Computed values

crystal, case, method, remark, 0 K thermochemical threshold energy [eV]
electron-impact dissociative attachment of SiH(NiPr2) gas forming Si(NiPr2) and H⁻, -, r2SCAN-D4//ωB97X-D3(BJ), not checked against measurements, 2.39
gas-phase DEA pathway from La(SH)3 to the fragment anion SH⁻ and its neutral counterpart La(SH)2, -, B2GP-PLYP-D3(BJ)//ωB97X-D3(BJ), not checked against measurements, 1.82
the gas-phase dissociative ionization e⁻ + TaHCl4 → TaCl4⁺ + H + 2 e⁻, -, B2GP-PLYP-D3(BJ)//ωB97X-D3(BJ), not checked against measurements, 9.47
the gas-phase dissociative ionization e⁻ + Ge(GeH3)Cl3 → Ge(GeH3)Cl2 + Cl⁺ + 2 e⁻, -, r2SCAN-D4//ωB97X-D3(BJ), not checked against measurements, 16.81
the gas-phase dissociative electron attachment e⁻ + TaOBr2 → TaBr2 + O⁻, -, B2GP-PLYP-D3(BJ)//ωB97X-D3(BJ), not checked against measurements; a ground state's spin is unsure, 6.92
the gas-phase dissociative electron attachment e⁻ + ScCl3(AsH3) → ScCl2(AsH3)⁻ + Cl, -, PBE0-D3(BJ)//ωB97X-D3(BJ), not checked against measurements; a ground state's spin is unsure, 4.27
"dissociative electron ionisation of an isolated CH2CHO molecule into C2H3⁺, atomic oxygen and 2 outgoing electrons", parent molecule: vinoxy radical, PBE0-D3(BJ)//ωB97X-D3(BJ), not checked against measurements, 14.20
electron-impact ion-pair formation from gas-phase CrOCl2 giving CrCl2⁺ and O⁻, -, r2SCAN-D4//ωB97X-D3(BJ), not checked against measurements, 13.09